Computed values

Compound & Space group & System & Functional & Remark & Effective mass of electrons [m₀] \\
\hline
Ga2BPAs2 & Imm2 & biaxial ε∥ = +3%, (001) plane & LDA & doubtful: the gap is so narrow that the bands may be inverted & 0.31 \\
NaSnCl3 & Pm & - & r2SCAN & - & 0.88 \\
HfSiO4 & Cmmm & biaxial ε∥ = -1.2%, (010) plane & mBJ & - & 0.65 \\
NaBaTiBiO6 & F-43m & biaxial ε∥ = +1%, (001) plane & LDA & doubtful & 0.35 \\
MgCd3Se3Te & P3m1 & - & PBEsol & doubtful: the gap is so narrow that the bands may be inverted & 0.07 \\
Ta2Se5 & Pmmn & -3% biaxial strain in the (001) plane & HSE06+D3 & - & 0.35 \\
C10H6Tl2F4N4 & C2/m & - & LDA & - & 2.06 \\
In3GaP4 & Amm2 & +0.75% biaxial strain in the (001) plane & GLLB-SC & - & 0.09 \\
Ga3Se2S & P3m1 & biaxial ε∥ = -1.5%, (0001) plane & HSE06+D3 & - & 0.52 \\
Li2Y2SiS6 & Cc & - & HSE06 & - & 1.08 \\
CsCl-type BaS & - & - & GLLB-SC & - & 0.40 \\
C4F4S3 & P-1 & - & r²SCAN+D3(BJ) & doubtful & 2.89 \\
Ag2TiSSe2 & Cmc21 & - & PBEsol & doubtful: the gap is so narrow that the bands may be inverted & 0.87 \\
Al4SiC4 & P63mc & at p = 4.5 GPa & r2SCAN & - & 0.33 \\
AlGeTe3 & P-31m & - & vdW-DF2 & - & 0.11 \\
C13H16Ru & P212121 & at p = 2 GPa & r2SCAN & - & 3.44 \\
Mg3Hg4Se7 & R3m & - & HSE12 & - & 0.09 \\
RbHg2GaTe4 & I222 & on the lattice of RbHg2InTe4 & vdW-DF-cx & - & 0.23 \\
MgAl2SiO6 & R-3 & - & r²SCAN+rVV10 & - & 0.40 \\
AgCdAsS4 & I-4 & - & EV93 & - & 0.44 \\
MgHg3S4 & R3m & - & TASK & - & 0.12 \\
RbLiPtF6 & P312 & - & LDA & doubtful & 5.95 \\
MgCu2SiSSe3 & Cm & +0.8% biaxial strain in the (001) plane & PBEsol & - & 0.14 \\
LiScTi2O6 & R3 & - & vdW-DF-C09 & - & 1.63 \\